First-principles data

MgGeN2 [P3m1], -1.5% uniaxial strain along [0001] | r2SCAN meta-GGA | mean transverse strain ε_trans 0.297 %
Ta₂AgLaO₇ [I4̄m2, no. 119], uniaxially strained by -2% along [110] | DFT (PBE) | mean transverse strain ε_trans 0.738 %
3R-AgNiO2 [R-3m], -2.4% uniaxial strain along [11-20] | DFT (PBE) | mean transverse strain ε_trans 1.069 %
AlGaIn₂O₆ [P6̄m2, no. 187], uniaxially strained by +1.6% along [0001] | DFT (PBEsol) | mean transverse strain ε_trans -0.469 %
SnGe6C [P3m1], +2% uniaxial strain along [0001] | r2SCAN meta-GGA | mean transverse strain ε_trans -0.256 %
In₃PAs₂ [P3m1, no. 156], uniaxially strained by -1% along [0001] | DFT (PBE) | mean transverse strain ε_trans 0.232 %
TiCrAlC [P3m1], -3% uniaxial strain along [0001] | DFT (PBEsol) | mean transverse strain ε_trans 0.777 %
ZrNbC2 [R-3m], -0.75% uniaxial strain along [0001] | DFT (PBE) | mean transverse strain ε_trans 0.180 %
WSiC₂ [P3m1, no. 156], uniaxially strained by -1% along [112̄0] | DFT (PBEsol) | mean transverse strain ε_trans 0.227 %
Re₂CaBaH₁₈ [P3̄m1, no. 164], uniaxially strained by +3.6% along [0001] | DFT (PBE) | mean transverse strain ε_trans -1.009 %
hafnium titanate [Pc, no. 7], uniaxially strained by +2.4% along [010] | DFT (PBE) | mean transverse strain ε_trans -0.789 %
Ti₂SrPbO₆ [P4mm, no. 99], uniaxially strained by +3% along [110] | DFT (PBEsol) | mean transverse strain ε_trans -0.912 %
MoWS₂Te₂ [P3m1, no. 156], uniaxially strained by +1.6% along [11̄00] | rev-vdW-DF2 | mean transverse strain ε_trans -0.291 %
NiPtFe₃ [P4mm, no. 99], uniaxially strained by +2.4% along [001] | DFT (PBEsol) | mean transverse strain ε_trans -0.872 %
AlBiScLaO₆ [R3, no. 146], uniaxially strained by -1.2% along [11̄00] | DFT (PBE) | mean transverse strain ε_trans 0.372 %
Hg₂BaAs₂ [I4/mmm, no. 139], uniaxially strained by -2.4% along [110] | DFT (PBEsol) | mean transverse strain ε_trans 0.759 %
LaLi₄Rb [P6/mmm, no. 191], uniaxially strained by -2% along [0001] | DFT (PBEsol) | mean transverse strain ε_trans 0.365 %
GeBi₂Sb₂Te₇ [P3̄m1, no. 164], uniaxially strained by -1.5% along [112̄0] | rev-vdW-DF2 | mean transverse strain ε_trans 0.463 %
delafossite ScCuO2 [R-3m], -1.2% uniaxial strain along [0001] | DFT (PBEsol) | mean transverse strain ε_trans 0.463 %
Fe2CoNi [I-4m2], +1.2% uniaxial strain along [110] | DFT (PBEsol) | mean transverse strain ε_trans -0.363 %
HgCdSTe [P3m1, no. 156], uniaxially strained by +0.5% along [0001] | DFT (PBE) | mean transverse strain ε_trans -0.145 %
InSc₂Y₂N₅ [R3m, no. 160], uniaxially strained by -2.25% along [0001] | DFT (PBEsol) | mean transverse strain ε_trans 0.495 %
MoSnS₄ [P6̄m2, no. 187], uniaxially strained by +3% along [0001] | PBE+D3(BJ) | mean transverse strain ε_trans -0.087 %
A-site-ordered spinel Cr₄GaCuS₈, uniaxially strained by +1% along [111] | DFT (PBE) (remark: doubtful) | mean transverse strain ε_trans -0.302 %
GaCo₃NbTa [P6̄m2, no. 187], uniaxially strained by -0.8% along [0001] | DFT (PBE) | mean transverse strain ε_trans 0.242 %
MoNb₂O₆ [P4₂/mnm, no. 136], uniaxially strained by -1.5% along [001] | r2SCAN meta-GGA | mean transverse strain ε_trans 0.442 %
NbScBa₂O₆ [P4/mmm, no. 123], uniaxially strained by +0.5% along [110] | r2SCAN meta-GGA | mean transverse strain ε_trans -0.122 %
Si2CGe [P3m1], +0.75% uniaxial strain along [1-100] | DFT (PBEsol) | mean transverse strain ε_trans -0.183 %
Ir₃Ru₄ [P3m1, no. 156], uniaxially strained by +0.75% along [112̄0] | DFT (PBEsol) | mean transverse strain ε_trans -0.180 %
Bi₃In₅ [I4/mcm, no. 140], uniaxially strained by -1.5% along [110] | DFT (PBE) | mean transverse strain ε_trans 0.696 %
Hg₂ClI [I4mm, no. 107], uniaxially strained by +2% along [110] | r²SCAN+D3(BJ) | mean transverse strain ε_trans -0.110 %
CrBaSb₂ [I4/mmm, no. 139], uniaxially strained by -2.25% along [001] | DFT (PBEsol) | mean transverse strain ε_trans 0.862 %